Computed values

At the PBE+D3(BJ) level, the Ba1 Cd1 F1 P1 (100) surface (#129) (10.9 Å film) (remark: doubtful: it includes the strain energy of another functional's geometry) shows a surface energy γ of 0.9 J/m². At the DFT-PBE level, the wurtzite BN (10-10) surface (11.0 Å film) (remark: doubtful: it includes the strain energy of another functional's geometry) shows a surface energy γ of 2.0 J/m². At the DFT-r2SCAN level, the Ag3 Cs1 S2 (100) surface (#12) (7.3 Å film) (remark: doubtful: it includes the strain energy of another functional's geometry) shows a surface energy γ of 0.5 J/m². At the DFT (LDA) level, the (110) surface of Y2Sc2InN5 (I4/mmm) (9.5 Å film) (remark: doubtful: it includes the strain energy of another functional's geometry) shows a surface energy γ of 1.2 J/m². At the MACE-MPA-0+D3(BJ) (machine-learned potential) level, the ordered Mg0.75Zn0.25O (11-20) surface (#166) (6.0 Å film) shows a surface energy γ of 2.3 J/m². At the MACE-MPA-0 (machine-learned potential) level, the (001) surface of TaW2 (Fmmm) (13.6 Å film) shows a surface energy γ of 3.4 J/m². According to DFT-PBE, the Ag2 Al1 Sb1 Sr1 (100) surface (#107) (8.9 Å film) (remark: doubtful: it includes the strain energy of another functional's geometry) has a surface energy γ of 0.9 J/m². At the DFT-r2SCAN level, the Ta1 W1 (110) surface (#221) (4.6 Å film) (remark: doubtful: it includes the strain energy of another functional's geometry) shows a surface energy γ of 3.1 J/m². At the DFT-PBE level, the (100) surface of Li3Mo2AlO6 (C2/m) (9.0 Å film) (remark: doubtful: it includes the strain energy of another functional's geometry) shows a surface energy γ of 2.2 J/m². At the DFT-PBE level, the Cr1 Se1 (11-20) surface (#194) (5.5 Å film) (remark: not the ground state; doubtful: it includes the strain energy of another functional's geometry) shows a surface energy γ of 0.6 J/m². At the DFT-r2SCAN level, the Nb1 O4 W1 (100) surface (#65) (3.5 Å film) (remark: doubtful: it includes the strain energy of another functional's geometry) shows a surface energy γ of 1.5 J/m². At the DFT-PBE level, the Al1 F4 K1 (100) surface (#119) (14.6 Å film) shows a surface energy γ of 0.2 J/m². At the r2SCAN+rVV10 level, the o-HfO2 (100) surface (#29) (5.2 Å film) (remark: doubtful: it includes the strain energy of another functional's geometry) shows a surface energy γ of 1.7 J/m². At the DFT-PBE level, the Co1 Cu1 Si2 (010) surface (#31) (10.3 Å film) (remark: doubtful: it includes the strain energy of another functional's geometry) shows a surface energy γ of 1.8 J/m². At the DFT-PBE level, the Al2 Ga1 N4 Sc1 (110) surface (#99) (6.4 Å film) shows a surface energy γ of 0.9 J/m². According to DFT-PBE, the Ge3 Pd2 Pt4 (010) surface (#38) (11.5 Å film) has a surface energy γ of 1.3 J/m². According to PET-MAD-S 1.6 (machine-learned potential), the Rh1 Si3 Th1 (100) surface (#107) (8.5 Å film) has a surface energy γ of 1.3 J/m². At the DFT-PBEsol level, the ordered Sc0.5Ga0.5N (010) surface (#59) (9.0 Å film) (remark: doubtful: it includes the strain energy of another functional's geometry) shows a surface energy γ of 1.1 J/m². According to vdW-DF-cx, the zinc blende GaN (110) surface (6.4 Å film) (remark: doubtful: it includes the strain energy of another functional's geometry) has a surface energy γ of 2.0 J/m². According to DFT-PBE, the Ga1 In2 (001) surface (#139) (12.6 Å film) (remark: doubtful: it includes the strain energy of another functional's geometry) has a surface energy γ of 0.3 J/m². According to PET-OMAD-S (machine-learned potential), the alpha-ZrSi (010) surface (7.5 Å film) has a surface energy γ of 2.0 J/m². At the DFT-r2SCAN level, the (110) surface of W2Mo (Cmme) (6.4 Å film) (remark: doubtful: it includes the strain energy of another functional's geometry) shows a surface energy γ of 3.7 J/m². According to DFT-PBE, the ordered W0.2Mo0.8 (010) surface (#69) (8.9 Å film) (remark: doubtful: it includes the strain energy of another functional's geometry) has a surface energy γ of 3.0 J/m². According to DFT-PBE, the Mo1 Nb1 W1 (010) surface (#42) (4.6 Å film) has a surface energy γ of 2.7 J/m².